Within r²SCAN+rVV10, SiF₄ on clean TiN(100) (not dissociated, surface concentration 0.86E14 cm-2) is found to have a shortest bond from adsorbate F to surface Ti of 2.31 Å, a shortest bond from adsorbate Si to surface N of 1.71 Å and a largest change in Si-F bond length on adsorption of 0.116 Å.

Within r²SCAN+rVV10, hydroxylated anatase TiO₂(001) (4.7 terminal OH per nm²) with adsorbed MoF₆ (not dissociated, surface concentration 0.78E14 cm-2) (remark: the real surface's reconstruction is left out; at best metastable, as a reacted form is lower in r2SCAN+rVV10) is found to have a shortest bond from adsorbate F to surface Ti of 2.03 Å, a shortest bond from adsorbate Mo to surface O of 1.87 Å, a shortest hydrogen bond (O-H···F, from the surface's H to the acceptor) of 1.95 Å and a largest change in Mo-F bond length on adsorption of 0.233 Å.